Computed values

1. HfTiTe10 in Amm2, 2D form, 1 layer: PBE+D3(BJ) cleavage energy Ecl 0.38 J/m2